Calculated properties

[r²SCAN] BiCaO2Cl (P21/m, #11), (001) face, 14.9 Å thick layer: computed Eg = 4.30 eV
[LDA] rhombohedral bismuth iron oxide (R3c, #161), Hf_Fe, substitution level 1/6 (remark: doubtful: the moment doesn't fit the electron count, so bands are partly filled on this k-mesh): total spin moment per cell = 4.468 μB, highest spin moment of any atom = 3.661 μB
[optPBE-vdW] NiCo3 (P-6m2, #187): computed Eg = 0.00 eV
[GW (G0W0@r2SCAN)] CaSbO4 (P-1, #2), Cl_O (site 2 of 4), substitution level 1/16 (remark: doubtful): computed largest energy gap near the Fermi level = 2.082 eV
[MACE-MPA-0 (machine-learned potential)] Ir5V (Cmmm, #65): isotropic shear modulus μ (Hill approximation) = 210.8 GPa, Young's modulus E in the Hill approximation = 532.4 GPa, Hill-averaged Poisson ratio = 0.263, polycrystalline longitudinal sound velocity = 5.778 km/s, shear sound speed (polycrystalline) = 3.277 km/s, θD from elastic constants = 447.3 K
[PBEsol] lanthanum aluminium oxide (C2/c, #15), (001) face, 11.3 Å thick layer: VBM depth below vacuum = 4.93 eV
[r²SCAN] TlPd2Se3 (P-3m1, #164), Pb_Tl, substitution level 1/6 (remark: doubtful): computed largest energy gap near the Fermi level = 0.264 eV
[vdW-DF-C09] NiZrSi (I4/mmm, #139), (001) face, 12.9 Å thick layer: E_vac − EF = 2.50 eV
[PBEsol+D3(BJ)] Cd2Ba4AsP3 (Cm, #8) (remark: doubtful: it includes the strain energy of another functional's geometry): formation energy per atom = -0.93 eV atom⁻¹
[HSE06] Hf2Ni2Zn3 (C2/m), (100) surface, 8.2 Å film: E_vac − EF = 3.71 eV
[PET-OMAD-S (machine-learned potential)] Bi2AlIn (I-42d, #122): c44 = 23.41 GPa, Hill-averaged Poisson ratio = 0.305, polycrystalline longitudinal sound velocity = 3.051 km/s, shear sound speed (polycrystalline) = 1.615 km/s, θD from elastic constants = 164.6 K
[B3LYP] ZnHg4Cd3S8 (Pm, #6), V_S^0 (site 4 of 8), calculated in a cell of 32 atoms: computed largest energy gap near the Fermi level = 2.127 eV, computed energy gap between occupied and unoccupied states = 2.127 eV
[r²SCAN] CeCr2CSi2 (P4/mmm), neutral Cr-on-Si antisite, 24-atom cell: N(E) within ~0.4 eV of EF = 1.109 states/eV per atom
[PBEsol] Pd3Au5 (Cmmm): formation energy per atom = -0.08 eV atom⁻¹
[HSE03] Ag5ScY4 (P4/mmm, #123): computed Eg = 0.00 eV
[PBEsol] Ag2VTi3Zr6 (I4mm, #107): magnetization M = 0.03 μ_B/atom
[r2SCAN+D3(BJ)] diantimony trisulfide (P21/c, #14), free-standing 2D crystal, 4-layer slab: VBM depth below vacuum = 5.86 eV
[optPBE-vdW] orthorhombic ruthenium diboride, Ga_B, substitution level 1/16: N(E) within ~0.4 eV of EF = 0.285 states/eV per atom
[HSE06] Ti2ScLiO6 (Pmc21, #26), Mg_Li, substitution level 1/4: computed largest energy gap near the Fermi level = 4.408 eV, computed energy gap between occupied and unoccupied states = 0.000 eV, total spin moment per cell = 1 μB, highest spin moment of any atom = 0.151 μB
[r2SCAN+SOC] InPd6Hf (P4/mmm, #123), V_In^0, pure-element reservoirs, 32-atom supercell: E_form = 3.52 eV
[rVV10] VHf2S6 (R-3, #148): mean atomic volume = 21.1 Å³/atom
[r²SCAN] cubic BaSnO3 (Pm-3m), Fe substituting for Sn, 1 in 8: total spin moment per cell = 4 μB, highest spin moment of any atom = 3.520 μB
[WC] Ru3Nb5 (P4/mmm, #123), (110) face, 4.5 Å thick layer: E_vac − EF = 3.97 eV
[r²SCAN] HgCd4SeTe4 (I-4, #82), As_Te, substitution level 1/12: length of lattice vector a = 10.21 Å, unit-cell parameter c = 6.401 Å, avg. dopant–NN distance (4 neighbors) = 2.590 Å, atomic volume change ΔΩ/Ω0 = -1.600 %
[r²SCAN] Bi2CdMgLi2 (P-4m2, #115), Ag_Mg, substitution level 1/4: substitutional energy = 1.26 eV
[HLE16] Ag2Se (Pnma), (010) surface, 7.2 Å film: VBM depth below vacuum = 5.99 eV
[HSE06] Zn5ZrMg4 (P4/mmm, #123), (110) face, 6.8 Å thick layer (remark: doubtful): N(E) within ~0.2 eV of EF = 0.417 states/eV per atom
[PBEsol] PdRb2Cl3I (Amm2, #38): θD from elastic constants = 141.2 K
[r2SCAN+rVV10] NiRh4 (I4/m, #87): N(E) within ~0.4 eV of EF = 1.462 states/eV per atom
[PBEsol] K4Cu2SbBi (Amm2, #38), Se_Sb, substitution level 1/4: computed energy gap between occupied and unoccupied states = 0.000 eV
[HSE06] RuFe5Ti3Si2Ge (Cm, #8): computed Eg = 1.68 eV
[vdW-DF2] YPd9In2 (P4/mmm), neutral N interstitial, 24-atom cell: N(E) within ~0.4 eV of EF = 0.448 states/eV per atom